With DFT-PBEsol, we obtain for the band of the bend of OH bonded to Si (mixed with the Si-O stretch of OH bonded to Si; motion of the slab's own bonds; 3 modes per cell) at the reacting site after the step O-H* + HfBr4 → O-HfBr3* + HBr on (101) surface of α-cristobalite SiO2 with 4.9 Q³ silanols/nm² (1.6 nm² cell) (remark: not checked against measurements; the product may have lower forms; less sure, as it couples to atoms that were held; rough, from few k-points) an IR band intensity per simulation cell (sum over both field directions parallel to the surface) of 640 km/mol. With RPBE on r2SCAN geometries, we obtain for an extra Ge atom in amorphous Ru46W28N26 (relaxed from the largest voids, mean over sites) (remark: the same calculation in r2SCAN missed its lab check; a learned potential made the glass; other atoms move most in some hops; an estimate, as the glass settled further at some sites; single hops understate the barrier to diffusion) a saddle-point energy of the lowest-barrier hop relative to bulk Ge of 1.52 eV. Calculations on Fe on Ga's site next to Ge on Ga's site in wurtzite GaN (P63mc) (net spin 5 μB at charge +1 and 4 μB at charge 0) with DFT-HSE06 (remark: such values missed their lab check) yield an emission linewidth at 0 K for hole capture by the 0 charge state of 0.46 eV. Calculations on Ta-doped Σ9 (114)[1-10] symmetric tilt grain boundary of fcc Ir (one solute atom per 1.25 nm²) with DFT-PBEsol (remark: only its sign in r2SCAN was checked against measurements; the parted cell's thin grains changed as it relaxed) yield a Δ(2γ_int) per solute atom in the Rice-Wang model, solute in the as-cleaved position (negative = embrittling) of 0.70 eV.